Computed values

According to DFT (r2SCAN), Zn₅S₃Se₂ in R3m (-1.5% uniaxial strain parallel to [0001]) has a mean strain normal to the load axis of 0.362 %.

According to hybrid DFT (HSE06), alpha-silver gallium oxide (-0.8% uniaxial strain parallel to [0001]) has a mean strain normal to the load axis of 0.183 %.

According to r²SCAN+D3(BJ), laitakarite (Bi₄Se₃) (-1.2% uniaxial strain parallel to [112̄0]) has a mean strain normal to the load axis of 0.478 %.

At the hybrid DFT (HSE06) level, LuCuO₂ in R3̄m (-1.6% uniaxial strain parallel to [11̄00]) shows a mean strain normal to the load axis of 0.371 %.

According to r²SCAN+D3(BJ), 2H-niobium disulphide (+0.75% uniaxial strain parallel to [11̄00]) has a mean strain normal to the load axis of -0.179 %.

According to r²SCAN+D3(BJ), In₂S₂Te in R3m (-1.5% uniaxial strain parallel to [0001]) has a mean strain normal to the load axis of 0.255 %.

According to hybrid DFT (HSE06), Mg2LaTaO6 in R-3 (+1% uniaxial strain along [11-20]) has a mean strain normal to the load axis of -0.269 %.

According to DFT (r2SCAN), Ba₃Ta₂CrO₉ in P3̄m1 (+1% uniaxial strain parallel to [0001]) has a mean strain normal to the load axis of -0.252 %.

At the hybrid DFT (HSE06) level, Ge₂SiN₄ in I4̄2d (-1% uniaxial strain parallel to [001]) shows a mean strain normal to the load axis of 0.350 %.

According to DFT (r2SCAN), Cs2FeBrF6 in I4/mmm (+2.4% uniaxial strain along [110]) has a mean strain normal to the load axis of -0.355 %.

At the DFT (r2SCAN) level, Hf₄CoP in P4/mcc (-0.75% uniaxial strain parallel to [001]) shows a mean strain normal to the load axis of 0.174 %.

According to DFT (r2SCAN), LaPdAuSn₂ in P4/nmm (-0.75% uniaxial strain parallel to [110]) has a mean strain normal to the load axis of 0.270 %.

At the DFT (r2SCAN) level, Ag₁₂CuIn₃ in P4/mmm (+2.4% uniaxial strain parallel to [110]) shows a mean strain normal to the load axis of -0.874 %.

According to DFT (r2SCAN), TiW₂Mo₄Al in R3m (+1% uniaxial strain parallel to [0001]) has a mean strain normal to the load axis of -0.308 %.

At the DFT (r2SCAN) level, PdIn₅ in P4/mmm (+1.5% uniaxial strain parallel to [110]) shows a mean strain normal to the load axis of -0.550 %.

According to hybrid DFT (HSE06), NaLi₂AcP₂ in P3̄m1 (+1.6% uniaxial strain parallel to [0001]) has a mean strain normal to the load axis of -0.265 %.

At the hybrid DFT (HSE06) level, aluminium telluride in I4₁md (+1.2% uniaxial strain parallel to [110]) shows a mean strain normal to the load axis of -0.463 %.

According to DFT (PBEsol), Pt5Ni2 in I4/mmm (+1.5% uniaxial strain along [110]) has a mean strain normal to the load axis of -0.590 %.

According to DFT (PBEsol), CrFe₅Al₂ in I4/mmm (-1.2% uniaxial strain parallel to [001]) has a mean strain normal to the load axis of 0.439 %.

According to DFT (r2SCAN), Ni₅Si in P6̄2m (+2.25% uniaxial strain parallel to [112̄0]) has a mean strain normal to the load axis of -0.732 %.

According to DFT (PBEsol), alpha-cristobalite germania in P4₁2₁2 (-0.8% uniaxial strain parallel to [110]) has a mean strain normal to the load axis of 0.167 %.

According to DFT (r2SCAN), TiNb₂Mn₃ in P4/mmm (+1.2% uniaxial strain parallel to [001]) has a mean strain normal to the load axis of -0.243 %.

At the hybrid DFT (HSE06) level, Al₅As₄Sb in I4̄ (+2.25% uniaxial strain parallel to [001]) shows a mean strain normal to the load axis of -0.687 %.

According to hybrid DFT (HSE06), high-temperature hexagonal barium monoaluminate (+1.2% uniaxial strain parallel to [0001]) has a mean strain normal to the load axis of -0.263 %.

At the hybrid DFT (HSE06) level, Zn₇S₅SeTe in R3m (+1% uniaxial strain parallel to [0001]) shows a mean strain normal to the load axis of -0.212 %.

According to DFT (PBEsol), wurtzite aluminum arsenide (+2% uniaxial strain parallel to [0001]) has a mean strain normal to the load axis of -0.388 %.

According to DFT (r2SCAN), ScNiCr₂O₆ in R3 (-1.2% uniaxial strain parallel to [112̄0]) has a mean strain normal to the load axis of 0.447 %.

At the DFT (PBEsol) level, Co₃Pt₄Cu₅ in P3m1 (-1.5% uniaxial strain parallel to [112̄0]) shows a mean strain normal to the load axis of 0.448 %.

According to DFT (r2SCAN), Au6In5Bi in R32 (+4.5% uniaxial strain along [1-100]) has a mean strain normal to the load axis of -1.767 %.

According to DFT (r2SCAN), Mo₅Ge₃ in I4/mcm (+0.75% uniaxial strain parallel to [001]) has a mean strain normal to the load axis of -0.182 %.

According to rev-vdW-DF2, GeAs2Te4 in R-3m (-1% uniaxial strain along [11-20]) has a mean strain normal to the load axis of 0.340 %.

According to DFT (PBEsol), 4H-zinc sulphide in P6₃mc (-1% uniaxial strain parallel to [0001]) has a mean strain normal to the load axis of 0.253 %.